Q: What does HSE06 give for interstitial O near the SiO2/Al0.25Ga0.75N interfaces on both polar faces (2.4 Å into the Al0.25Ga0.75N from interface 2, the N face, (000-1), of Al0.25Ga0.75N against SiO2, bonded to 2 Al + 2 Ga at charge +2, bonded to 2 Al + 1 Ga at charge -2) (remark: one site in one model; includes a wider rearrangement of the stack; the defect moves or rebonds away from this site; this method missed its lab check; includes rebonding)?
A: The mass-weighted displacement ΔQ between the charge states (+2/0) is 16.7 amu^½ Å.

Task: estimate the DD-PBE0 result for interstitial H in amorphous Sn-Zn oxide (Sn:Zn = 1:1) (155-atom sample no. 2, Fermi level at the conduction band minimum, against ½H2) (remark: a learned potential made the glass; not checked against measurements; corrected for the glass's own relaxation).
Answer: formation energy at the most stable site (charge -1, counting only the hydride at -1) 0.21 eV

Q: What does PBEsol ΔSCF on r2SCAN+rVV10 geometries give for a surface O atom (bonded to H and Hf, and to Ti of the adsorbate; level with the adsorbate-free surface's top heavy atom; one of 2 alike) beside intact adsorbed TiI4 on amorphous HfO2 with a surface OH density of 6.7 nm⁻² (coverage 0.84 per nm²) (remark: its lab check passed, but had no case like this; one small patch, and a learned potential made the glass)?
A: The core-level O 1s binding energy (from the vacuum level of the adsorbate-free surface, calibrated to one measured line) is 536.17 eV and the core-level O 1s binding-energy shift (relative to the substrate's own line) is 1.66 eV.

Task: estimate the rev-vdW-DF2 result for a 5-layer stack of MoSe2 in AbA BcB CaC AbA CaC stacking (sites lettered from the bottom, anions in capitals) (remark: not checked against measurements).
Answer: valence band maximum relative to the vacuum above -5.211 eV and conduction band minimum relative to the vacuum above -4.332 eV

Q: What does rev-vdW-DF2 give for Al(N(CH3)2)Cp adsorbed on Al/Cu-terminated θ-CuAl2(101)?
A: The longest Al-C bond length within the adsorbate is 2.16 Å.

Q: What does r2SCAN with a full core hole give for an O atom (neighbours In at 2.05 Å (which has 5 O), In at 2.10 Å (5 O), In at 2.15 Å (5 O)) in amorphous InGaZnO4 (defect-free, quenched sample 4, 1 eV broadening, energy scale calibrated to ZnO's measured peak) (remark: not checked against measurements; a learned potential made the glass)?
A: The peak cross-section of the O K-edge absorption (1st of 5 peaks) is 1.09 Mb, the peak cross-section of the O K-edge absorption (2nd of 5 peaks) is 0.74 Mb, the peak cross-section of the O K-edge absorption (3rd of 5 peaks) is 0.64 Mb, the peak cross-section of the O K-edge absorption (4th of 5 peaks) is 0.56 Mb and the peak cross-section of the O K-edge absorption (5th of 5 peaks) is 0.45 Mb.

Q: What does r2SCAN+rVV10 give for ZrO2 with the monoclinic P21/c structure and dual cation substitution by Mg (6.25%) and Ta (12.5%) (stress-free, one quasi-random Zr26Ta4Mg2O64 cell)?
A: The effective coordination number of O is 3.4 and the mean bond length of O is 2.124 Å.

Q: What does ωB97M-V/C-PCM//B3LYP-D4 give for the aqueous cleavage of the Si-O bond of SiH(CH3)2-OSiH3 (a cluster model of a silylated oxide or low-k film) by F⁻ (3 further explicit waters, etchant at 1 mol/L, associative path) (remark: this method missed its lab check)?
A: The Gibbs energy barrier at 25 °C (largest rise from the reactants or any minimum reached first) is 68.9 kJ/mol and the log10 of the Eyring rate per bond in s⁻¹ (25 °C, 1 mol/L of etchant) is 0.7.

Q: What does PBEsol on HSE06 geometries give for a C-on-O substitution adjacent to a Fe-on-Ga substitution (C_O–Fe_Ga) in monoclinic gallium sesquioxide (charge +1, spin 2, on the Ga site with 6 O at a mean 2.00 Å and the O site with 3 Ga at a mean 1.87 Å, about Cs symmetry, nucleus: O with 3 Ga at 1.87 to 2.09 Å and 1 Fe at 2.01 Å, 2.01 Å from the atom with the most spin) (remark: may be spin-contaminated)?
A: The isotropic ¹⁷O hyperfine coupling a is -9.30 MHz, the axial ¹⁷O hyperfine coupling b (A∥ = a + 2b) is -3.27 MHz, the quadrupole coupling eQVzz/h of ¹⁷O is -2.24 MHz and the net spin on the atom (in its Voronoi cell) is 0.092 electrons.

Task: estimate the rev-vdW-DF2 result for H transfer to the surface (SiH3CH3* → SiH2CH3* + H*) on the Si-terminated TaSi2(10-12) slab with a preadsorbed Cl layer of 9.2 atoms nm⁻² (1.53 nm² cell) (remark: this method missed its lab check on clean surfaces' barriers; the layer has a lower arrangement that the search missed; the surface itself rearranges; the layer rearranges into a higher form than its reference, and a lower one may exist; may include a further rebuilding of the surface; the layer is metastable).
Answer: energy of the transition state relative to the gas-phase reactant 0.76 eV and energy of the transition state less that on the clean surface, both relative to the gas 1.52 eV

Task: estimate the HSE06-D3(BJ)//r2SCAN+rVV10 result for the etch step *TiCl3 + HCl(g) → *TiCl3-Cl + H (on 1 Cl) (HCl splitting its H-Cl bond; once the site has reacted with 3 HCl) on bare anatase TiO2(001) (1.28 nm² cell) (remark: not checked against measurements; a barrierless path may exist; a higher saddle may lie on the way; other bonds change too; the product isn't quite the equation's; the saddle covers only a later part of the step; the saddle covers only part of the step; the surface is metastable, as it has a lower form).
Answer: reverse barrier 0.33 eV

Q: What does ωB97M-V//r2SCAN+rVV10 give for the reaction O-Ni(EtCp)* + H2O → O-Ni(OH)* + EtCpH (co-reactant's ligand exchange; following O-H* + Ni(EtCp)2 → O-Ni(EtCp)* + EtCpH; the grafted Ni is bonded to one O and one OH of the surface) on hydroxylated α-cristobalite SiO2(101) with 4.9 single silanols per nm² (1.63 nm² cell) (remark: not checked against measurements)?
A: The adsorption energy before reaction (negative if bound) is -0.77 eV, the reaction energy (from the separated reactants to the separated products) is 0.86 eV, the reaction energy (from the separated reactants to the adsorbed products, before desorption) is 0.06 eV and the desorption energy of the gaseous product is 0.80 eV.

Task: estimate the HSE06+rVV10 on r2SCAN+rVV10 geometries result for Cd adatom on a free-standing 1T-PtS2 monolayer containing a single top-layer S vacancy (where it lands from above, in a periodic sheet of 47 atoms).
Answer: highest filled level relative to the vacuum (on the atom's side) -5.83 eV and lowest empty level relative to the vacuum (on the atom's side) -4.56 eV

Q: What does LAK on r2SCAN geometries give for a Ga atom (neighbours O at 1.86, 1.87, 1.87 and 1.88 Å; nearest metal Zn at 2.83 Å; 4.24 Å from the defect) at an O vacancy holding one H (charge 0; as H on metal; the missing O was bonded to 2 Ga and 1 Zn; nearest metals Zn at 1.7 Å, Ga at 1.8 Å, Ga at 2.2 Å, Zn at 3.8 Å and Zn at 3.8 Å) in amorphous Ga-Zn oxide (Ga:Zn = 2:1) (remark: a learned potential made the glass; the structure isn't a minimum in HSE06; it may ionize in a larger cell; this form is never the stable one in HSE06)?
A: The net s spin on the atom (in its PAW sphere) is 0.007 electrons, the net p spin on the atom (in its PAW sphere) is 0.004 electrons and the net d spin on the atom (in its PAW sphere) is 0.001 electrons.

Q: What does B3LYP-D4/C-PCM give for the second transition state in the aqueous oxidation of the Ge-Ge bond of Ge(OH)2-Ge on an edge of a ten-atom cage cut from germanium and capped with H, as on a (100) face (a cluster model of germanium) by HO2⁻ (3 further explicit waters, etchant at 1 mol/L, multistep oxidation; at this point: Ge-O forms, Ge-Ge breaks, O-O breaks and H transfer)?
A: The Ge-Ge distance (bond to the leaving group) is 2.622 Å and the magnitude of the imaginary frequency is 493 cm-1.

Task: estimate the r²SCAN result for an additional H atom in a-Ru72B28 (in one cell, at the highest saddle of the easiest endless path, with nearby atoms Ru 1.71, Ru 1.74, Ru 1.76, B 1.93 Å away, without zero-point energy) (remark: this method missed its lab check on diffusion barriers; for H in metallic glasses such barriers are mostly above the measured ones; a learned potential made the glass).
Answer: activation energy of permeation (per atom, from H2 gas) 0.66 eV and activation energy of diffusion 0.66 eV

Task: estimate the HSE06 result for F on O's site next to a vacancy of O in α-Al2O3 (space group R-3c) (net spin 1 μB at charge 0 and 0 μB at charge -1).
Answer: mass-weighted displacement ΔQ between the charge states (0/-1) 1.51 amu^½ Å and largest displacement of an atom between the charge states (0/-1) 0.16 Å

Task: estimate the GGA-PBEsol result for the band of the antisymmetric C-H stretch of CH3 bonded to Si (2 modes per cell) at the reacting site after the step SiMe3(NMe2) → SiMe3* + NMe2* on W(110) with no preadsorbed species (1.1 nm² cell) (remark: not checked against measurements; the product may have lower forms).
Answer: infrared intensity (per cell, field normal to the surface) 2.9 km/mol

Task: estimate the r²SCAN result for an extra Bi atom in amorphous Ru72B28 (relaxed from the largest voids, mean over sites) (remark: a learned potential made the glass).
Answer: Bader charge of Bi (at the easiest hop's saddle) 0.51 e, Bader volume of Bi (at the easiest hop's saddle) 17.4 Å³, magnetic moment of Bi (at the easiest hop's saddle) 0 μB and distance from Bi to its nearest atom (at the easiest hop's saddle) 2.54 Å

Task: estimate the PBEsol ΔSCF on r2SCAN geometries result for C on B's site next to Mg on B's site in BN (space group F-43m) (charge 0, atom: Mg with 4 N at 1.81 to 1.84 Å, part of the defect) (remark: such values missed their lab check, which had only other elements; the frozen core may make Mg's shifts 10 to 20% too large).
Answer: core-level Mg 2p binding-energy shift (relative to Mg on B's site at charge -1) 0.77 eV

Task: estimate the ωB97M-V//r2SCAN+rVV10 result for the etch reaction YF3(s) + 3 HCOOH(g) → Y(HCOO)3(g) + 3 HF(g) of bulk crystalline YF3 (space group Pnma) (remark: only r2SCAN+rVV10 has a lab check's verdict).
Answer: overall reaction energy per atom removed 4.14 eV

Q: What does HISS give for interstitial O in amorphous In-Ga-Zn oxide (In:Ga:Zn = 2:1:2) (at a site where it rests at charge 0 as a peroxide ion, with O bonded to Zn at 2.00 Å, In at 2.14 Å, and O bonded to Zn at 1.93 Å, In at 2.27 Å) (remark: a learned potential made the glass; not checked against measurements, and a related check on crystals missed; a single hole may be bound too weakly; one site in one model; includes a lasting rearrangement of the glass)?
A: The effective correlation energy U is -0.66 eV.

Task: estimate the r2SCAN-D4//ωB97X-D3(BJ) result for the gas-phase abstraction Sb(N(CH3)2)3 + H → Sb(CH3NCH2)(N(CH3)2)2 + H2 (remark: the same calculation in ωB97M-V missed its lab check on activation energies).
Answer: activation enthalpy at 298 K (from separated reactants, doublet path) -23.1 kJ/mol

Q: What does HSE06 on r2SCAN geometries give for an O atom (bonded to 1 In and 3 Ga at 1.88 to 2.25 Å) in amorphous In-Ga-O with In:Ga = 1:1 (defect-free, quenched sample 6) (remark: such values missed their lab check; a learned potential made the glass)?
A: The quadrupole coupling C_Q of ¹⁷O is 2.88 MHz.